We ran r2SCAN+rVV10 on rock-salt BaTe (Fm-3m) (at 600 K) and found that its median phonon mean free path for heat conduction is 17 nm, its κ-weighted median phonon speed is 1.8 km s⁻¹ and its thermal-conductivity-weighted median phonon lifetime is 7.6 ps.